Simulation summary

The initial uptake of tetrakis(dimethylamido)hafnium with no inhibitor on amorphous WO3 slab model of tungsten native oxide with 4.1 OH/nm² relative to an amorphous HfO2 slab with 6.7 OH/nm² (precursor pressure of 10 Pa) was studied in transition-state theory on rev-vdW-DF2//r²SCAN+rVV10 (no better than guessing on published processes) (remark: this method missed its lab check on sticking probabilities; first steps on ideal surfaces, not a film's selectivity; one patch of a glass that a learned potential made; this approach missed its lab check on selectivity; uptake on oxidised W may be too high), where its lg of the uptake rate on surface-oxidised W relative to that on HfO2, at 150 °C equals 0.0, its lg of the uptake rate on surface-oxidised W relative to that on HfO2, at 250 °C equals 0.0 and its lg of the uptake rate on surface-oxidised W relative to that on HfO2, at 350 °C equals -0.2.